First-principles data

AcCuSbH in P3m1 / r²SCAN / ⟨V_Bader⟩(Ac): 25.2 Å³ / ⟨V_Bader⟩(Cu): 15.8 Å³ / ⟨V_Bader⟩(Sb): 33.6 Å³ / ⟨V_Bader⟩(H): 7.7 Å³
Pt9Ga2Sn intermetallic in P4/mmm / r²SCAN / absorption cross section per particle volume (C_abs/V) for a small sphere immersed in water, 400 to 700 nm: 9.3 μm²/μm³ / absorption cross section per particle volume (C_abs/V) for a small sphere immersed in water, 700 to 1350 nm: 2.2 μm²/μm³
copper magnesium chloride CuMg3Cl8 in C2/m / r2SCAN+rVV10 shifted to the HSE06 gap / 589 nm refractive index along an indicatrix axis inclined at 56° to a: 1.73 / 589 nm refractive index for polarization 30° off the c-axis: 1.83 / principal refractive index at 589 nm (22° from b): 1.86
KMg6(P3O10)(P2O7)2 in P21/m / r²SCAN / mean Bader charge on potassium atoms: 0.89 e / mean Bader charge on magnesium atoms: 1.79 e / mean Bader charge on phosphorus atoms: 3.89 e / mean Bader charge on oxygen atoms: -1.62 e